Simulation summary

free-standing (001) slab of polar orthorhombic (Pca21) HfO2 with 2 cation layers, c as the polar axis, 1 O²⁻ taken from the negative surface and placed on the positive one per 1×2 cell of area 52 Å², polarity that of the as-cut slab by r²SCAN+rVV10 (remark: not checked against measurements; the film left that phase as it relaxed, and what it became depends on the search) -> surface excess energy per unit area relative to the parent crystal, averaged over both sides 1.681 J/m^2, ΔE vs. bulk monoclinic (P21/c) 1419.0 meV per cation, vacuum level (VL) offset of the +P face with respect to the −P face 0.00 eV
a free-standing (111) film of 3 cation layers cut from polar orthorhombic (Pca21) ZrO2, polar axis c, bare by one-shot HSE06 on r²SCAN+rVV10 orbitals and geometries (remark: not checked against measurements; includes the effect of the field from its faces' net charge) -> surface excess energy per unit area relative to the parent crystal, averaged over both sides 1.193 J/m^2, ΔE vs. bulk monoclinic (P21/c) 630.1 meV per cation